Q: What does GGA-PBEsol give for an ordered alloy with Re on 1 of 16 Mo sites in molybdenum (Mo) (No. 229) (neutral Mo15Re cell of symmetry Pm-3m)?
A: The average lattice parameter a referred to the host unit cell is 3.128 Å.

Task: estimate the r²SCAN result for an O atom (bonded to 4 Ga; 2.75 Å from the defect) at an O vacancy holding one H (charge +1; as H on metal; the missing O was bonded to 1 In and 2 Ga; nearest metals Ga at 1.6 Å, In at 2.3 Å, Ga at 2.7 Å, Ga at 2.9 Å and Ga at 3.2 Å) in amorphous ternary oxide containing indium and gallium in a mole ratio of 1 to 5 (remark: not checked against measurements; a learned potential made the glass; includes a lasting rearrangement of the glass; without the cell's charged background, about 0.2 eV higher per unit of positive charge; with the core hole its sign may differ).
Answer: initial-state O 1s binding energy relative to the average for oxygen in the defect-free film 0.40 eV and O 1s binding energy shift in the initial-state approximation, relative to the same atom without the defect 0.38 eV

Task: estimate the r2SCAN+rVV10 result for CO₂ adsorbed on the clean Al(111) surface (coverage 0.91 per nm², intact) (remark: this method missed its lab check; at best metastable, as a reacted form is lower in r2SCAN+rVV10).
Answer: electronic adsorption energy ΔE_ads, exothermic negative -0.59 eV

Q: What does r2SCAN+rVV10 give for the Ru/o-Hf₀.₅Zr₀.₅O₂/Ru stack in short circuit ((111)-oriented Pca2_1 film, (0001)-oriented metal) (6 cation planes thick, ordered alloy, hcp Ru strained to fit the film, abrupt single-domain model, polarization counted from cubic fluorite, with Al in place of the metal of the electrode's first plane at its top interface) (remark: not checked against measurements)?
A: The ΔΦBn (mean of top and bottom interfaces, up minus down polarization) is -0.05 eV, the net energy change on reversing the polarization from down to up is 0.27 J m⁻² and the top-electrode bias that makes the up and down polarization states degenerate, to first order is -0.38 V.

Q: What does transition-state theory on r2SCAN+rVV10 give for the reaction Ga-O + CH3OH → Ga-OCH3 + H-O of one molecule with one Ga-O bond in a-InGaZnO₄ (at one 1.84 Å bond picked for a low product, with the attacked Ga bonded to 4 O, and the leaving O to 2 Ga and 1 Zn at angles of 111° and 123° to the bond) (remark: not checked against measurements; a learned potential made the glass; other bonds change too; may be several orders of magnitude too high; the search is unsure in glasses with a metal; includes the molecule's move from another atom, where it may react more easily; rough, as the saddle's unstable mode wasn't resolved; no tunnelling or back reaction)?
A: The decadic logarithm of the rate coefficient in s⁻¹ for a molecule in the site neighbouring the bond at 25 °C is 0.9.

Task: estimate the r²SCAN result for a free-standing 3.01 nm thick (0001) film of titanium (Ti) (No. 194) (13 atomic layers, 300 K, current along [11-20]) (remark: not checked against measurements; magnetic here, unlike the bulk, perhaps spuriously; functionals differ widely on its moments).
Answer: ballistic-limit G/W (chemical potential shift Δμ = -0.2 eV) 19.9 G₀/nm, ballistic-limit G/W (chemical potential shift Δμ = -0.1 eV) 20.6 G₀/nm, ballistic-limit G/W (chemical potential shift Δμ = +0.1 eV) 26.4 G₀/nm and ballistic-limit G/W (chemical potential shift Δμ = +0.2 eV) 34.1 G₀/nm

Q: What does GGA-PBEsol give for cobalt (Co) (No. 194) (under a constant hydrostatic tension of 2 GPa, in tension along [0001], other stresses relaxed, stress and strain counted from the hydrostatic state) (remark: past the first instability in PBEsol)?
A: The bond length d of the most stretched Co–Co pair at a tensile strain of 12.5% is 2.638 Å, the bond length d of the most stretched Co–Co pair at a tensile strain of 15% is 2.679 Å, the bond length d of the most stretched Co–Co pair at a tensile strain of 17.5% is 2.720 Å, the bond length d of the most stretched Co–Co pair at a tensile strain of 20% is 2.761 Å, the bond length d of the most stretched Co–Co pair at a tensile strain of 22.5% is 2.803 Å and the bond length d of the most stretched Co–Co pair at a tensile strain of 25% is 2.844 Å.

Task: estimate the GGA-PBEsol result for the band of the symmetric N-H stretch of hydrogen-bonded NH2 bonded to Si (one mode per cell) at the reacting site after the step N-H* + SiMe3(NMe2) → N-SiMe3* + HNMe2 on amorphous Si₃N₄ slab bearing 4.3 NH₂ and 4.3 NH per square nanometer of surface (1.2 nm² cell) (remark: such values missed their lab check in r2SCAN+rVV10; one small patch, and a learned potential made the glass; the product may have lower forms).
Answer: vibrational frequency in the harmonic approximation 3252 1/cm

Q: What does LAK on r2SCAN geometries give for an O atom (bonded to 1 In, 1 Ga and 2 Zn; 3.69 Å from the defect) at interstitial H (charge +1; as a hydroxyl; nearest metals Ga at 2.4 Å, Ga at 2.5 Å, Zn at 2.6 Å, Zn at 2.7 Å and Ga at 2.9 Å) in amorphous 1:3:6 indium-gallium-zinc oxide (remark: such values missed their lab check; a learned potential made the glass)?
A: The C_Q(¹⁷O) is 4.51 MHz.

Q: What does r2SCAN + one-dimensional multiphonon theory with HSE06 coupling give for B_Ga-Li_Ga in gallium nitride (GaN) (net spin 1 μB at charge -1 and 0 μB at charge -2) (remark: depends on where the coupling is taken; such values missed their lab check badly, and real capture can be far faster)?
A: The direct multiphonon electron capture cross-section at 300 K, charge state -1 is 2e-22 cm².

Task: estimate the optB88-vdW on rev-vdW-DF2 geometries result for an ordered monolayer of the alkyne C8H6 (R-C≡CH → RCC* + ½ H2, R = phenyl) on bare NiAl(110) (remark: not checked against measurements; a small difference, which magnifies errors).
Answer: reaction energy ΔEr per molecule inserted into the monolayer (from 3.46 to 4.33 molecules/nm², negative if downhill) -1.5 eV

Q: What does RPBE ΔSCF on r2SCAN+rVV10 geometries give for a Cl atom (in Cl2In; bonded to In, and to Ta of the surface; one of 2 alike) of reacted InCl3 (split into Cl2In (on Ta) and Cl (on Ta)) on distorted, bare (100) slab of cubic TaN (coverage 0.65 per nm²) (remark: its lab check passed, but had no case like this; the thin slab distorts; the surface is metastable, as it has a lower form; the slab is probably too thin, so it may be 0.4 eV off; other products may be lower)?
A: The Cl 2p3/2 core-level binding energy relative to EF (calibrated against one experimental peak) is 198.75 eV.

Q: What does transition-state theory on RPBE with r2SCAN+rVV10's prefactor give for a single Mg adatom at an A step (with a square microfacet) of Ir(111) (remark: the same calculation in r2SCAN+rVV10 missed its lab check on barriers; only a scale, as the barrier is under 3 kT)?
A: The Γ_hop per path for step descent at 400 °C is 2e+11 s⁻¹.

Task: estimate the r2SCAN+rVV10 result for the band of the bend of OH bonded to Ga (one mode per cell) at the reacting site after the step Ga-O-H* + HfCl4 → Ga-O-HfCl3* + HCl (earlier: GaMe3 binds at O-H and loses Me as CH4, then H2O replaces the grafted group's Me with OH, releasing CH4 (twice)) on hydroxylated α-cristobalite SiO₂(101) (single silanols, 4.9 OH/nm²) (1.6 nm² cell) (remark: not checked against measurements; the product may have lower forms).
Answer: IR intensity per cell from the dynamic dipole normal to the surface 14 km/mol

Q: What does LAK on r2SCAN geometries give for an In atom (bonded to 6 O at 2.07 to 2.32 Å) in amorphous 1:3:2 indium-gallium-zinc oxide (defect-free, quenched sample 8) (remark: such values missed their lab check, which had only other elements; a learned potential made the glass)?
A: The ¹¹⁵In NQCC (C_Q) is -193 MHz.

Q: What does PBE0-D3(BJ) on a saddle from the learned potential OrbMol-v2 give for the gas-phase insertion MoBr4 + SiCl2 → Mo(SiBrCl2)Br3 (remark: not checked against measurements; DFT didn't confirm this saddle)?
A: The triplet-path energy of transition state 2 of 2 relative to the isolated reactants (electronic, no ZPE) is -106.0 kJ mol⁻¹.

Q: What does HSE give for Sn_Ga-V_As in gallium arsenide (GaAs) (charge +1, spin 1/2, about Cs symmetry, nucleus: Ga with 4 As at 2.45 to 2.46 Å, 4.13 Å from the atom with the most spin, mean of 2 alike) (remark: this charge is never the stable one)?
A: The Voronoi atomic spin population ρ is 0.025 electrons, the s contribution to the site's PAW-sphere spin magnetisation is 0.007 electrons, the integrated p spin density inside the atomic PAW sphere is 0.012 electrons and the d-projected spin magnetization within the atom's PAW sphere is 0.003 electrons.

Task: estimate the binary-encounter-Bethe (BEB) theory on G0W0 levels//ωB97X-D3(BJ) result for gaseous CClI2 (name: chlorodiiodomethyl radical) (remark: not checked against measurements).
Answer: electron energy at which the ionization cross section peaks 58 eV

Task: estimate the rev-vdW-DF2 result for the SiFI adsorbate on the Si termination of HfSi(210) (axis convention b < c < a).
Answer: shortest bond from adsorbate Si to surface Si 2.44 Å, minimum adsorbate–surface Si–Hf distance 2.57 Å, minimum adsorbate–surface I–Hf distance 2.96 Å, adsorbate F–Si bond length 1.63 Å and adsorbate Si–I bond length 2.68 Å

Task: estimate the r²SCAN result for a Zn atom (bonded to 4 O; 3.61 Å from the defect) at interstitial H (charge -1; as H on metal; nearest metals Ga at 1.6 Å, Zn at 1.9 Å, Zn at 3.1 Å, In at 3.2 Å and In at 3.3 Å) in amorphous 2:1:3 indium-gallium-zinc oxide (remark: such values missed their lab check; a learned potential made the glass; usually not the lowest form at this charge; includes a lasting rearrangement of the glass).
Answer: zinc-67 quadrupolar coupling C_Q 18.4 MHz and EFG asymmetry parameter η 0.66

Q: What does HSE give for the point defect Nᵢ in cubic lanthanum oxide (remark: a lower state may be missing; r2SCAN misplaces the host's 4f levels; the host's gap may be too narrow; this method missed its lab check)?
A: The ε(-3/-1) − Ev is 3.16 eV and the Ec − ε(-3/-1) is 1.78 eV.

Q: What does ωB97M-V/SMD//B3LYP-D4 give for the second intermediate in the aqueous cleavage of the Si-N bond of Si(NHSiH3)2(NH2)-NH2 (a cluster model of silicon nitride) by two HF (3 further explicit waters, etchant at 1 mol/L, its parts already together, associative path; at this point: adduct)?
A: The bond order (Wiberg) of the Si–N linkage to the departing fragment is 0.47, the intrinsic atomic orbital partial charge on the central silicon atom is 1.78 e, the IAO charge on the leaving N is -0.79 e and the Wiberg bond index of the newly formed Si–F bond is 0.46.

Q: What does rev-vdW-DF2 give for CH3CH2CH2CH2 adsorbed on Si/Ti-terminated C54-TiSi2(131) (axes a < b < c)?
A: The minimum adsorbate–surface C–Si distance is 1.95 Å, the minimum adsorbate–surface C–Ti distance is 2.55 Å, the minimum adsorbate–surface H–Ti distance is 2.04 Å and the r_max(C–C), adsorbate-internal bonds is 1.54 Å.

Task: estimate the r2SCAN+rVV10 result for a free-standing (011) film of 5 cation layers cut from polar orthorhombic (Pmn21) HfO2 (indexed on a 3.4 × 5.1 × 3.8 Å cell, at -3% biaxial strain, bare, faces named by its polarization as cut) (remark: not checked against measurements; the film left that phase as it relaxed, and what it became depends on the search).
Answer: cation interlayer distance d_1,2, counted from the positive polar face 3.223 Å, cation interlayer distance d_2,3, counted from the positive polar face 3.242 Å, cation interlayer distance d_3,4, counted from the positive polar face 3.242 Å and cation interlayer distance d_4,5, counted from the positive polar face 3.223 Å

Q: What does HISS give for a substitutional fluorine impurity (F_O) in an amorphous oxide of In and Zn in the atomic ratio 2:1 (at an O site originally bonded to In at 2.09 Å, In at 2.09 Å, In at 2.12 Å) (remark: a learned potential made the glass; not checked against measurements; one site in one model)?
A: The Fermi level, counted upwards from the conduction band minimum, at which the ion takes two electrons and parts into a neutral O vacancy and a distant ion (charge +1) is 0.66 eV.

Task: estimate the r2SCAN-D4/SMD//B3LYP-D4 result for water attack on cluster-modeled SiGe (Ge(SiH₃)(OH)F-SiH₃) with Ge-Si bond rupture in aqueous solution (3 further explicit waters, in pure water, an alternative to the lowest path found, direct path with no adduct) (remark: this method missed its lab check; ωB97M-V's barriers for Ge and SiGe are far above those from measured etch rates).
Answer: overall free-energy barrier ΔG‡ (25 °C, largest climb from the reactants or any earlier minimum) 145.1 kJ mol⁻¹

Q: What does r2SCAN molecular dynamics give for one impact of a neutral 25 eV Kr atom on Br-passivated 2×1 Si(100) surface with each dimer atom capped by a single Br (incident along the normal, on a line that passes 0.93 Å from Br 2.1 Å above the top and 0.70 Å from Si at the top, slab at 0 K) (remark: not checked against measurements; one trajectory, not a mean)?
A: The final kinetic energy of the scattered Kr atom is 1.67 eV, the retained energy fraction of reflected Kr is 6.7 %, the θ_out of reflected Kr w.r.t. the surface normal is 13 deg and the lab-frame scattering angle of reflected Kr w.r.t. its incident direction is 167 deg.

Q: What does ωB97X-D3(BJ) give for the gas-phase exchange BCl₃ + Si(CH₃)₃(N(CH₃)₂) = BCl₂N(CH₃)₂ + SiCl(CH₃)₃?
A: The R_B–Cl (reacting bond in reactant 1) is 1.74 Å, the Mayer bond order of the reacting B-Cl bond in the first reactant is 1.33, the Hirshfeld charge of B in the first reactant is 0.16 e, the Si–N bond length (reacting bond, second reactant) is 1.74 Å, the Mayer bond index for the Si-N bond that reacts in the second reactant is 1.07 and the Hirshfeld partial charge on the Si atom of the second reactant is 0.41 e.

Task: estimate the r²SCAN result for cleavage on the (100) plane of germanium dioxide (GeO₂) (No. 136) (rutile-type structure, cut between atomic planes 0.50 Å apart, with O outermost on both sides) (remark: on a k-mesh that may miss the band edges).
Answer: calculated Eg with the two halves rigidly pulled apart by 0.15 Å 2.32 eV, calculated Eg with the two halves rigidly pulled apart by 0.3 Å 2.26 eV, calculated Eg with the two halves rigidly pulled apart by 0.45 Å 2.24 eV, calculated Eg with the two halves rigidly pulled apart by 0.6 Å 2.24 eV, calculated Eg with the two halves rigidly pulled apart by 0.8 Å 2.24 eV and calculated Eg with the two halves rigidly pulled apart by 1.05 Å 2.24 eV

Q: What does r2SCAN ΔSCF give for Cd_In-S_P in indium phosphide (InP) (charge 0, atom: P with 1 Cd at 2.52 Å and 3 In at 2.53 to 2.54 Å, 2.5 Å from the defect) (remark: such values missed their lab check, which had only other elements; one k-point can split like atoms by about 0.3 eV)?
A: The P 2p core-level shift relative to the perfect crystal is -0.24 eV, the initial-state contribution to the P 2p core-level shift relative to the perfect crystal is -0.26 eV and the final-state relaxation contribution to the P 2p BE shift from the perfect-lattice value is 0.02 eV.

Q: What does PBEsol on HSE06 geometries give for Be_Al-Sc_Al in aluminum nitride (AlN) (charge 0, spin 1/2, about C1 symmetry, nucleus: Al with 4 N at 1.86 to 1.89 Å, 1.89 Å from the atom with the most spin) (remark: the isotropic part lacks core polarization)?
A: The isotropic hyperfine parameter a for ²⁷Al is -20.7 MHz and the ²⁷Al dipolar hyperfine coupling b (A∥ = a_iso + 2b) is 0.79 MHz.

Q: What does r2SCAN+rVV10 give for initially bare Nb(110), after adsorbing 13.0 H per nm² (0.92 nm² cell)?
A: The back-bond scission count per cell is 0.